Formula  System  Functional  Remark  Indium-115 quadrupolar coupling C_Q [MHz]  EFG asymmetry parameter η
low-density amorphous InGaZnO₄ (5.53 g/cm³)  In atom (with a share of the trapped electrons; neighbours O at 2.14, 2.18 and 2.22 Å; nearest metal In at 3.05 Å; 4.12 Å from the defect) at interstitial H (charge -1; as a hydroxyl; nearest metals Ga at 2.4 Å, Ga at 2.5 Å, Zn at 2.5 Å, Zn at 2.7 Å and In at 2.9 Å)  r2SCAN  such values missed their lab check, which had only other elements; a learned potential made the glass; metals trap two of the electrons, and in HSE06 such forms are almost never as stable as charge +1; includes a lasting rearrangement of the glass  -180  0.57